First-principles data

Within DFT-HSE06, Zn substituting for In (site 1 of 4) in In4GaP2Sb3 [P1] (1 in 16) is found to have a calculated widest gap near the Fermi level of 0.305 eV and a calculated gap between filled and empty levels of 0.000 eV. Within DFT-r2SCAN, a Ni-on-Pd substitution (NiPd) (next to 2 Cr, 8 Pd and 2 Zn) in CrPd6Zn [#47] (1-in-24 replacement) (remark: doubtful) is found to have a net spin moment of the cell of 2.482 μB. Se substituting for S (next to 5 Pb and 1 Sn) in Pb6SnS7 [R-3] (14.3% Se) was studied in DFT-HSE06, where its mean distance from the doped site to its 6 nearest neighbours equals 3.049 Å. Within DFT-PBEsol, Ba2HfTe4 [#11] is found to have a calculated widest gap near the Fermi level of 1.284 eV and a calculated gap between filled and empty levels of 1.284 eV. Within DFT-HSE06, Pt2Te3 [#12] is found to have a density of states within about 0.4 eV of the Fermi level of 0.245 states/eV per atom. Within DFT-PBEsol, the (100) facet of ScIrGa [#62] (9.5 Å thick film) is found to have a density of states within about 0.2 eV of the Fermi level of 0.652 states/eV per atom. HfTaN [#129] was studied in MACE-MPA-0 (machine-learned potential) (remark: without LO-TO splitting), where its highest zone-center phonon frequency equals 528 cm⁻¹. Within r2SCAN+rVV10, the (100) facet of MgYSc [#129] (8.4 Å thick film) is found to have a density of states within about 0.2 eV of the Fermi level of 1.284 states/eV per atom. Within DFT-r2SCAN, the (001) surface of Sc2Mo2C3 [C2/m] (5.2 Å film) is found to have a surface energy of 2.1 J/m². A Mg-on-In substitution (MgIn) (6-fold site) in In7Sn3 [#186] (1-in-28 replacement) was studied in DFT-PBEsol, where its substitution energy equals -0.2 eV. Ag2CuTiS4 [#121] was studied in DFT (LDA), where its density of states within about 0.4 eV of the Fermi level equals 0.542 states/eV per atom. Within PET-MAD-S 1.6 (machine-learned potential), Rh6Mg4InGa [#139] is found to have a volume of 15 Å³ per atom. Fe4Co3Pd [#139] was studied in PET-OMat-S (machine-learned potential), where its volume equals 12 Å³ per atom. Within HSEsol, the (001) surface of CoPSe [P213] (8.3 Å film) is found to have an electron affinity of 4.7 eV. Within DD-r2SCANH, Ru substituting for Si in chalcopyrite ZnSiP2 [I-42d] (10% Ru) is found to have a calculated widest gap near the Fermi level of 1.426 eV and a calculated gap between filled and empty levels of 1.426 eV. Experimentally, undoped ZnSiP2 (I-42d) has a band gap of 2.13 eV (77 K, pseudodirect or indirect, weak, E perpendicular to c, possibly defect-related, absorption). A neutral He interstitial in MgLa2Pd2 [P4/mbm] (30-atom cell) was studied in DFT-PBEsol, where its density of states within about 0.4 eV of the Fermi level equals 0.661 states/eV per atom. Within PBEsol+DMFT, Br substituting for F (site 1 of 5) in NaHf2VF11 [C2/m] (1 in 22) is found to have a largest lasting moment of a d shell in the paramagnet of 2.967 μB and a largest instantaneous moment of a d shell of 2.999 μB. The (11-20) facet of Ni2Au3CuSn6 [#162] (10.7 Å thick film) was studied in HSE12, where its calculated band gap equals 0.0 eV. Within DFT-HSE06, Ir2NiCu2Al5 [#38] is found to have a calculated band gap of 0.0 eV. A S-on-Se substitution (SSe) (site 1 of 3) in Sc8As3Se4 [#12] (with 25% sulfur) was studied in DFT-r2SCAN, where its lattice constant a equals 10.75 Å, its lattice constant b equals 10.76 Å, its lattice constant c equals 7.586 Å, its mean distance from the doped site to its 6 nearest neighbours equals 2.680 Å and its change in volume per atom equals -1.918 %. The (001) facet of HfTa5Mo6 [#71] (13.6 Å thick film) was studied in DFT-HSE06 (remark: doubtful: it includes the strain energy of another functional's geometry), where its surface energy equals 2.9 J/m². A 2D form of Ag2CdP2S6 was studied in HISS, where its calculated widest gap near the Fermi level equals 3.713 eV and its calculated gap between filled and empty levels equals 3.713 eV. Within DFT-HSE06, a neutral As antisite on the Sb site (AsSb) (site 1 of 2) in Al6P3AsSb2 [#6] (24 atoms per supercell, pure elements as reference) (remark: doubtful: it includes the strain energy of another functional's geometry) is found to have a formation energy of -0.8 eV. A neutral Pd vacancy in Pd2Au2AgCu2 [C2/m] (28-atom cell) was studied in DFT-r2SCAN, where its density of states within about 0.4 eV of the Fermi level equals 0.294 states/eV per atom.